monoclinic Na2Bi4O7 (space group C2/c, No. 15) / r2SCAN meta-GGA / energy of formation -1.40 eV/atom
orthorhombic CaCu2 (space group Imma, No. 74) / r2SCAN meta-GGA / states at the Fermi level per eV per atom of its element (Ca 3d) 0.35 / states at the Fermi level per eV per atom of its element (Cu 3d) 0.060
tetragonal NH4AlF4 (space group P42/mbc, No. 135) / r2SCAN+rVV10 shifted to the HSE06 gap / onset of direct absorption at 1 per μm 9.89 eV / calculated onset above band gap 0.44 eV / onset of direct absorption at 10 per μm 10.43 eV / direct absorption at 589 nm 0.00 per μm / efficiency of an ideal solar cell 0.5 μm thick by direct absorption 0.0 %
orthorhombic CuNi(CN)4 (space group Cmcm, No. 63) / r2SCAN+rVV10 / hole mass (along c) 2.0 m_e